Computed values

Crystal & System & Functional & Remark & Bond dissociation energy at 0 K [eV] \\
\hline
gas-phase dissociation VCl3(NMe2) → VCl2(NMe2) + Cl & - & PBE0-D3(BJ)//ωB97X-D3(BJ) & not checked against measurements & 3.42 \\
reaction VF3(g) → VF2(g) + F(g) & - & ωB97M-V//ωB97X-D3(BJ) & not checked against measurements & 5.13 \\
gas-phase dissociation MnCp(OH) → MnCp + OH & - & ωB97M-V//ωB97X-D3(BJ) & not checked against measurements & 4.26 \\
cleavage of the Ga(SiH3)2–SiH3 bond in gas-phase Ga(SiH3)3 & - & r2SCAN-D4//ωB97X-D3(BJ) & not checked against measurements & 2.66 \\
the gas-phase dissociation RhH(PF3)3 → Rh(PF3)3 + H & - & r2SCAN-D4//ωB97X-D3(BJ) & not checked against measurements & 3.09 \\
gas-phase dissociation Ru(allyl)Cl(CO)3 → RuCl(CO)3 + allyl & - & r2SCAN-D4//ωB97X-D3(BJ) & not checked against measurements & 2.46 \\
reaction MoF5Cl(g) → MoF5(g) + Cl(g) & - & B2GP-PLYP-D3(BJ)//ωB97X-D3(BJ) & not checked against measurements & 2.16 \\
gas-phase dissociation HfH(NMe2)2 → Hf(NMe2)2 + H & - & ωB97M-V//ωB97X-D3(BJ) & not checked against measurements & 2.94 \\
the gas-phase dissociation Sn(NMe2)3 → Sn(NMe2)2 + NMe2 & - & ωB97M-V//ωB97X-D3(BJ) & not checked against measurements & 0.78 \\
gas-phase dissociation SnF4(thf) → SnF4 + THF & thf: tetrahydrofuran & B2GP-PLYP-D3(BJ)//ωB97X-D3(BJ) & not checked against measurements & 1.10 \\
cleavage of the Mo(C2H4)(CO)–CO bond in gas-phase Mo(C2H4)(CO)2 & - & CCSD(T)//ωB97X-D3(BJ) & not checked against measurements; some of this molecule's thresholds have a large triples correction; a ground state's spin is unsure & 2.18 \\
cleavage of the ReO3–OH bond in gas-phase ReO3(OH) & - & B2GP-PLYP-D3(BJ)//ωB97X-D3(BJ) & not checked against measurements & 4.71 \\
reaction NiI(NH2)(g) → Ni(NH2)(g) + I(g) & - & PBE0-D3(BJ)//ωB97X-D3(BJ) & not checked against measurements & 3.11 \\
gas-phase dissociation Mo(C4H6)(CO)4 → Mo(CO)4 + 1,3-C4H6 & ligand: butadiene & B2GP-PLYP-D3(BJ)//ωB97X-D3(BJ) & not checked against measurements & 2.24 \\
gas-phase dissociation PhCF3 → C7H5F2 (SMILES F[C](F)c1ccccc1) + F & parent molecule: trifluoromethylbenzene & ωB97M-V//ωB97X-D3(BJ) & not checked against measurements & 5.09 \\
gas-phase dissociation GeH(OMe)2 → GeH(OMe) + OCH3 & - & ωB97M-V//ωB97X-D3(BJ) & not checked against measurements & 2.03 \\